First-principles data

* orthorhombic FrK3Br4 (No. 65), on the lattice of FrRb3Br4: r²SCAN frequency of the lowest Γ-point optical mode (negative values denote imaginary frequencies) 32.03 cm⁻¹
* orthorhombic LaYPt2 (No. 38), +1.6% biaxial strain in the (001) plane, other dimensions held: HSE06 frequency of the lowest Γ-point optical mode (negative values denote imaginary frequencies) 62.08 cm⁻¹
* orthorhombic Sb2S3, +2% uniaxial strain along [001], other dimensions held: HSE06+D3 frequency of the lowest Γ-point optical mode (negative values denote imaginary frequencies) 16.73 cm⁻¹
* tetragonal V4IrAu (No. 123): r²SCAN frequency of the lowest Γ-point optical mode (negative values denote imaginary frequencies) 55.19 cm⁻¹
* Ca2ScIO6 (R3): HSE06 frequency of the lowest Γ-point optical mode (negative values denote imaginary frequencies) 117.4 cm⁻¹
* K2NiF4-type Ba2SnO4, +1.5% shear strain between [001] and [100]: HSE06 frequency of the lowest Γ-point optical mode (negative values denote imaginary frequencies) 87.29 cm⁻¹
* tetragonal ordered Zr2Sn0.75Ge0.25 (No. 89): PET-OMat-S (machine-learned potential) frequency of the lowest Γ-point optical mode (negative values denote imaginary frequencies) 80.22 cm⁻¹
* B2 TiRu, +2.25% shear strain between [001] and [110]: LDA frequency of the lowest Γ-point optical mode (negative values denote imaginary frequencies) 228.8 cm⁻¹
* SiGeO4 (Pnc2): r²SCAN frequency of the lowest Γ-point optical mode (negative values denote imaginary frequencies) 242.4 cm⁻¹, directionally averaged lattice thermal conductivity κL at room temperature 28.29 W/mK, orientation-averaged phonon thermal conductivity at room temperature for isotopically pure material 29.33 W/mK
* D022 TaNi3, -2.4% biaxial strain in the (100) plane: PET-OMat-S (machine-learned potential) frequency of the lowest Γ-point optical mode (negative values denote imaginary frequencies) 169.4 cm⁻¹
* Pt3TeS3Se2 (P3m1): rVV10 frequency of the lowest Γ-point optical mode (negative values denote imaginary frequencies) 30.18 cm⁻¹
* tetragonal TiNbGa2As2 (No. 99): PBEsol frequency of the lowest Γ-point optical mode (negative values denote imaginary frequencies) 86.64 cm⁻¹
* CoPdGe4 (R-3m), -3% biaxial strain in the (0001) plane, other dimensions held: PET-OMat-S (machine-learned potential) (remark: doubtful: it relaxed to a cell whose proportions differ from the given one's by over 8%) frequency of the lowest Γ-point optical mode (negative values denote imaginary frequencies) 80.09 cm⁻¹
* monoclinic PbCl4 (No. 15): PBEsol+D3(BJ) frequency of the lowest Γ-point optical mode (negative values denote imaginary frequencies) 31.61 cm⁻¹
* trigonal ZrSnSeTe3 (No. 156): rVV10 frequency of the lowest Γ-point optical mode (negative values denote imaginary frequencies) 10.09 cm⁻¹
* Zr4GaSnN2 (P-6m2): MACE-MPA-0 (machine-learned potential) frequency of the lowest Γ-point optical mode (negative values denote imaginary frequencies) 70.40 cm⁻¹
* monoclinic ordered Ba0.2Ca0.8O (No. 12): rigid-ion Morse (force field) frequency of the lowest Γ-point optical mode (negative values denote imaginary frequencies) 98.90 cm⁻¹
* RhNi2Ag3 (P4/mmm): HISS (remark: doubtful) frequency of the lowest Γ-point optical mode (negative values denote imaginary frequencies) 63.54 cm⁻¹
* hexagonal CeSH (No. 194): MACE-MPA-0 (machine-learned potential) frequency of the lowest Γ-point optical mode (negative values denote imaginary frequencies) 93.99 cm⁻¹
* CoSb2 (I4/mcm): BLYP frequency of the lowest Γ-point optical mode (negative values denote imaginary frequencies) 13.69 cm⁻¹
* cubic ordered Mg0.25Cd0.75O (No. 215): PBEsol frequency of the lowest Γ-point optical mode (negative values denote imaginary frequencies) 76.37 cm⁻¹
* tetragonal Zn2SnSiN4 (No. 82), +2% biaxial strain in the (001) plane: r2SCAN+D3(BJ) frequency of the lowest Γ-point optical mode (negative values denote imaginary frequencies) 163.2 cm⁻¹, orientationally averaged electronic relative permittivity εr,∞ 5.713, directionally averaged long-wavelength refractive index 2.390
* MgPtAl5 (P4/mmm): PBEsol frequency of the lowest Γ-point optical mode (negative values denote imaginary frequencies) 126.7 cm⁻¹
* tetragonal ordered Al0.5In0.5O (No. 107), -1% uniaxial strain along [110]: PBEsol frequency of the lowest Γ-point optical mode (negative values denote imaginary frequencies) 197.7 cm⁻¹, orientationally averaged electronic relative permittivity εr,∞ 4.896, directionally averaged long-wavelength refractive index 2.213